Calculated properties

Pbcn HfO2 (111) slab in vacuum (5 cation layers), indexed on a 4.9 × 5.7 × 5.2 Å cell, in-plane lattice relaxed, with areas as cut, bare
functional: PBEsol in Quantum ESPRESSO on r2SCAN+rVV10 geometries
remark: not checked against measurements; the film left that phase as it relaxed, and what it became depends on the search
surface excess energy per unit area relative to the parent crystal, averaged over both sides: 0.966 J m⁻²

free-standing ZrO2 slab (parent phase: polar orthorhombic Pca21, orientation: (111), cation layers: 10), polar axis c, bare
functional: r2SCAN on r2SCAN+rVV10 geometries
remark: not checked against measurements; includes the effect of the field from its faces' net charge
surface excess energy per unit area relative to the parent crystal, averaged over both sides: 1.488 J m⁻²
energy with respect to the bulk monoclinic (P21/c) phase: 262.5 meV per cation

a free-standing (112) film of 8 cation layers cut from tetragonal (P42/nmc) Hf0.5Zr0.5O2, indexed on a 3.6 × 3.6 × 5.2 Å cell, Hf and Zr in alternate planes, at -3% biaxial strain, bare
functional: one-shot HSE06 on r2SCAN+rVV10 orbitals and geometries
remark: not checked against measurements; the film left that phase as it relaxed, and what it became depends on the search
(E_slab − N·E_bulk)/(2A), with E_bulk at the same strain as the slab: 1.371 J m⁻²
ΔE vs. unstrained bulk m-phase (P21/c): 553.4 meV per cation